{"formula": "Ag3PSe4", "sg": "Pmn21", "case": "Se 3d5/2 core level", "xc": "HSE", "binding energy from the valence band top [eV]": 53.15}
{"formula": "U2(C2O4)F6·2H2O", "sg": "C2/c, #15", "case": "at 300 K", "xc": "r2SCAN+U", "median speed (heat carriers along the worst direction) [km/s]": 1.7, "median lifetime (heat carriers along the worst direction) [ps]": 9.2}
{"formula": "monoclinic lanthanum orthovanadate", "xc": "r²SCAN", "electronic permittivity": 4.19, "ionic permittivity": 11.0, "refractive index": 2.05, "birefringence": 0.137, "reflectance below the gap": 0.118, "electronic polarisability [Å³ per formula unit]": 10.3}
{"formula": "PbCl2-type barium difluoride", "xc": "r²SCAN", "mean on site force constant (Ba) [N/m]": 119, "mean on site force constant (F) [N/m]": 56}
{"formula": "zinc telluride (ZnTe)", "xc": "r2SCAN+rVV10", "highest phonon frequency [cm-1]": 208, "highest longitudinal phonon frequency at gamma [cm-1]": 208, "mean phonon frequency [cm-1]": 129, "Debye temperature of the mean phonon frequency [K]": 247, "widest phonon gap [cm-1]": 19, "zero point energy [meV/atom]": 24.0, "observed": "zone-centre LO phonon = 210 cm⁻¹ (low temperature, from phonon peak separation, cathodoluminescence phonon replicas), Debye temperature = 219.3 K (calorimetric, extrapolated to 0 K)"}
{"formula": "CaMnSb2", "sg": "P4/nmm", "xc": "r2SCAN+rVV10", "remark": "has imaginary modes", "most imaginary phonon frequency [cm-1]": -73}
{"formula": "Mn3Ir", "sg": "P6_3/mmc, #194", "xc": "r²SCAN", "remark": "without LO-TO splitting", "highest zone-center phonon frequency [cm-1]": 271}
{"formula": "VSb(PO4)2", "sg": "P2_1/m, #11", "xc": "r2SCAN+U and HSE06", "electronic permittivity": 3.34, "ionic permittivity": 7.02, "refractive index": 1.83, "birefringence": 0.171, "reflectance below the gap": 0.086, "electronic polarisability [Å³ per formula unit]": 16.3}
{"formula": "Ca2LaSbO6", "sg": "P2_1/c, #14", "case": "p-type conduction", "xc": "HSE06+SOC", "Seebeck coefficient at 900 K (doping 1e+18 per cm³) [μV/K]": 809, "Seebeck coefficient at 900 K (doping 1e+19 per cm³) [μV/K]": 611, "Seebeck coefficient at 900 K (doping 1e+20 per cm³) [μV/K]": 413, "Seebeck coefficient at 900 K (doping 1e+21 per cm³) [μV/K]": 221}
{"formula": "Na2UTeO7", "sg": "Ama2, #40", "case": "at 300 K", "xc": "r²SCAN", "lattice thermal conductivity [W/(m K)]": 1.5, "isotopically pure lattice thermal conductivity [W/(m K)]": 1.5, "lattice thermal conductivity in 100 nm grains [W/(m K)]": 1.3, "lattice thermal diffusivity [mm²/s]": 0.60, "isochoric heat capacity [MJ/(m³ K)]": 2.42, "heat capacity weighted anharmonic linewidth percent of frequency": 6.1}
{"formula": "sodium metagallate (NaGaO2)", "sg": "Pna2_1, #33", "case": "at 600 K", "xc": "r²SCAN", "median free path (heat carriers) [nm]": 22, "median speed (heat carriers) [km/s]": 2.9, "median lifetime (heat carriers) [ps]": 6.7}
{"formula": "NaGdSe2", "sg": "R-3m", "case": "at 600 K", "xc": "r2SCAN+rVV10", "lattice thermal conductivity [W/(m K)]": 1.8, "isotopically pure lattice thermal conductivity [W/(m K)]": 1.8, "lattice thermal conductivity in 100 nm grains [W/(m K)]": 1.6, "lattice thermal diffusivity [mm²/s]": 1.1, "isochoric heat capacity [MJ/(m³ K)]": 1.60, "heat capacity weighted anharmonic linewidth percent of frequency": 4.8}